| formula | space group | method | result |
|---|---|---|---|
| Au2InAlSe4 | I-4 | r2SCAN+rVV10 | reflectance (450 nm) 26 %; reflectance (550 nm) 31 %; reflectance (633 nm) 35 %; reflectance (650 nm) 34 % |
| La$_3$PTe$_2$ | P$\bar{3}$m1 | r2SCAN+rVV10 | plasma frequency 3.54 eV; rms Fermi velocity 5.72 ×10⁵ m/s; resistivity times mean free path 23.7 ×10⁻¹⁶ Ω m²; lowest plasma frequency 3.43 eV; highest plasma frequency 3.74 eV; resistivity times mean free path along best axis 22.1 ×10⁻¹⁶ Ω m² |
| V3Cr4Mn | P4/mmm | DFT (r2SCAN) | mean Bader charge (V) 0.45 e; mean Bader charge (Cr) -0.29 e; mean Bader charge (Mn) -0.21 e |
| Sc2V2Ge2N | I4/mmm | DFT (r2SCAN) | field gradient Vzz (Sc) -3.29 ×10²¹ V/m²; field gradient's asymmetry (Sc) 0.19; quadrupole coupling size (Sc) 17.5 MHz; highest NQR line (Sc) 3.73 MHz; field gradient Vzz (V) -8.82 ×10²¹ V/m²; field gradient's asymmetry (V) 0.14 |
| RbPaOBr$_4$ | C2/m | r2SCAN+rVV10 | hole mass (along b) 0.72 m_e; hole mass (at 2° from a) 2.8 m_e; hole mass (at 2° from the normal to the ab plane) 4.0 m_e |
| Sc$_2$Cu$_5$Al$_5$ | Pmmm | DFT (r2SCAN) | mean interband ε2 from 800 to 2500 nm 21 |
| HfZrIr | Pnma | DFT (r2SCAN) | mean Bader charge (Hf) 1.46 e; mean Bader charge (Zr) 1.49 e; mean Bader charge (Ir) -2.96 e |
| alpha-AgSbS$_2$ | C2/c | DFT (r2SCAN) | hole mass (along b) 1.2 m_e; hole mass (at 4° from the normal to the ab plane) 1.3 m_e; hole mass (at 4° from a) 2.1 m_e |
| Ti$_6$Ta$_2$Mo | P$\bar{3}$ | DFT (r2SCAN) | colour CIELAB (L*) 81; colour CIELAB (a*) 3; colour CIELAB (b*) 5; colour CIELAB (C*) 5 |
| Sc$_8$CN$_3$S$_3$ | R$\bar{3}$m | DFT (r2SCAN) | field gradient Vzz (S) -2.05 ×10²¹ V/m²; field gradient's asymmetry (S) 0.51; quadrupole coupling size (S) 3.45 MHz; highest NQR line (S) 1.80 MHz |
| Ba$_6$RhPtAu$_2$ | R3 | DFT (r2SCAN) | states at Fermi level with spin-orbit coupling 0.68 per eV per atom |
| CsGaAl$_2$Cl$_8$ | R$\bar{3}$ | r2SCAN+rVV10 | electrons per atom (filled shells, Cl 3p) 5.5; band centre from the valence band top (filled shells, Cl 3p) -2.18 eV |
| Cu3TeS3F | R3m | DFT (r2SCAN) | mean electron mass 0.54 electron masses |
| Mg$_5$AuIn | P4/mmm | DFT (r2SCAN) | electrons per atom (filled shells, Au 5d) 9.8; band centre from the Fermi level (filled shells, Au 5d) -5.34 eV; electrons per atom (filled shells, In 5s) 1.7; band centre from the Fermi level (filled shells, In 5s) -5.65 eV; electrons per atom (filled shells, In 5p) 3.9; band centre from the Fermi level (filled shells, In 5p) -2.24 eV |
| ScHS | P$\bar{6}$m2 | r2SCAN shifted to the HSE06 gap | refractive index at long wavelengths 3.02; electronic permittivity 9.12; refractive index at 589 nm 3.36; birefringence at long wavelengths 0.073; birefringence at 589 nm 0.151; onset of direct absorption at 1 per μm 1.71 eV |
| Ba$_6$Au$_2$TlI$_3$ | C2/m | r2SCAN+rVV10 | resistivity times mean free path along worst axis 313 ×10⁻¹⁶ Ω m² |
| CaZn$_{10}$Al$_2$ | Fmmm | DFT (r2SCAN) | reflectance (450 nm) 76 %; reflectance (550 nm) 76 %; reflectance (633 nm) 75 %; reflectance (650 nm) 74 % |
| rhombohedral Li3Pa3USe8 | R-3m, no. 166 | DFT (r2SCAN) | sizes of spin moments (with spin-orbit coupling, Pa) 1.14 μB; sizes of spin moments (with spin-orbit coupling, U) 2.38 μB; net spin moment (with spin-orbit coupling) 7.66 μB per formula unit |
| Cs$_2$LiVO$_4$ | Cmc2$_1$ | DFT (r2SCAN) | hole mass (along a) 2.9 m_e; hole mass (along c) 17 m_e |
| C$_{12}$H$_{14}$Br$_2$N$_2$Zn | C2/c | r2SCAN+rVV10 | nearest neighbours (N–H) 1.02 Å; nearest neighbours (H–C) 1.08 Å; nearest neighbours (C–C) 1.39 Å; nearest neighbours (N–Zn) 2.04 Å; nearest neighbours (Zn–Br) 2.39 Å |
| TiV$_3$Zn$_2$C$_2$ | P3m1 | DFT (r2SCAN) | volume 12 Å³ per atom |
| Ba$_2$PtGe$_3$ | Fmmm | DFT (r2SCAN) | nearest neighbours (Pt–Ge) 2.47 Å; nearest neighbours (Ba–Ge) 3.51 Å |
| C$_{14}$H$_{16}$O$_2$ | P2$_1$ | r2SCAN+rVV10 shifted to the HSE06 gap | refractive index at 589 nm (along a) 1.67; refractive index at 589 nm (along b) 1.74; refractive index at 589 nm (along c) 1.81 |
| La$_5$Pb$_3$P | P6$_3$/mcm | DFT (r2SCAN) | energy of formation -1.1 eV per atom |